Formula & Case & Functional & Remark & Energy relative to AcBbA BaAcB stacking [meV per unit cell] & Interlayer spacing between the facing atomic planes [Å] \\
\hline
bilayer of α-In2Se3-type Al2Te3 (fourfold side down) on α-In2Se3-type Al2Te3 (fourfold side up) midway between AcBbA BaAcB and AcBbA CbBaC stacking & stacking written from the bottom layer up, anion sites capitalized & r²SCAN+rVV10 & not checked against measurements & 16.05 & 3.752 \\